Computed values

Formula; Space group; System; Functional; Remark; Result
VCuGa2; P4/mmm, no. 123; -; LDA; -; mean density of states in a window of roughly ±0.4 eV centred on EF 0.456 states/eV per atom
Co2ZnSi; Fm-3m, no. 225; -; HSE06; doubtful: the average over energy may be far from the value at the Fermi level itself, and can even change the other way; mean density of states in a window of roughly ±0.2 eV centred on EF 0.257 states/eV per atom
(001) In3Te surface; Pnma, no. 62; t_film = 6.5 Å; LDA; -; work function 4.22 eV
La6As2SeS3; C2/m, no. 12; -; LDA; -; mean density of states in a window of roughly ±0.4 eV centred on EF 0.407 states/eV per atom
(110) ScZrRh2 surface; Fm-3m, no. 225; t_film = 6.8 Å; PBEsol; -; mean density of states in a window of roughly ±0.2 eV centred on EF 0.761 states/eV per atom
(11-20) Sc4PtNi3 surface; R-3m, no. 166; t_film = 8.9 Å; HSE12s; -; theoretical band gap 0.00 eV
YB6; Pm-3m; C substituting for B, 1 in 24; r²SCAN; -; "a-axis lattice constant 4.079 Å; average distance from the impurity site to the 5 nearest atoms 1.652 Å; change in cell volume per atom -0.755 %"
LaPd6Bi; P4/mmm, no. 123; Li-for-Pd substitution (next to 4 La and 8 Pd), substitution level 1/24; r²SCAN; -; "a-axis lattice constant 4.189 Å; c-axis length 8.157 Å; average distance from the impurity site to the 12 nearest atoms 2.955 Å; change in cell volume per atom 0.057 %"
Zr4RhGa; I422; -; TM; -; mean density of states in a window of roughly ±0.4 eV centred on EF 1.052 states/eV per atom
Rb2SeF4Br2; I4/mmm; -; DD-RSH-CAM; -; "theoretical largest spacing between adjacent energy levels near the Fermi level 4.037 eV; theoretical HOMO-LUMO energy gap ΔEHL 4.037 eV"
(100) Sr2CuGe2O7 surface; P-42_1m, no. 113; t_film = 8.3 Å; r2SCAN+D3(BJ); -; CBM depth below vacuum 3.71 eV
monoclinic As2Te3; -; vanadium-for-Te substitution (site 1 of 3), V doping level: 5.56%; LDA; doubtful: the moment doesn't fit the electron count, so bands are partly filled on this k-mesh; "cell spin magnetic moment 2.832 Bohr magnetons; maximum local spin moment 2.063 Bohr magnetons"
(010) Cs2TiF4Cl2 surface; C2/m, no. 12; t_film = 13.7 Å; LDA; -; CBM depth below vacuum 4.19 eV
Ti8Ta6Al; R-3, no. 148; -; PBEsol; -; E_f 0.01 eV/atom
(100) TaAsO5 surface; P4/n, no. 85; t_film = 10.0 Å; HSE06; -; "average distance from each atom to its closest neighbor 1.717 Å; film thickness t from the outermost nuclear positions 9.604 Å; minimum nearest-neighbour distance 1.600 Å"
Ta8Ir; I4/mmm, no. 139; neutral Ta monovacancy (8-fold site), 27-site supercell; r²SCAN; -; "average nearest-neighbor outward relaxation at the defect site -0.093 Å; displacement d_max of the most displaced host atom 0.166 Å"